## tin substituting for nickel at the Σ9 (221)[11̄0] symmetric tilt grain boundary in CsCl-type NiAl, A = 0.74 nm² per solute
DFT-r2SCAN results
remark: not checked against measurements
solute segregation energy to the energetically preferred site from a substitutional site in bulk NiAl (negative if bound): -1.95 eV